[DFT (r2SCAN)] La2Pd12Au5 in R-3m: mean atomic volume = 17.9 Å³/atom
[DFT (r2SCAN)] Sc3AlC3 in Pnma: mean atomic volume = 12.8 Å³/atom
[DFT (r2SCAN)] GeAs in Cmce: mean atomic volume = 28.5 Å³/atom
[DFT (r2SCAN)] Tm15Co20Ni13 in F-43m: mean atomic volume = 14.5 Å³/atom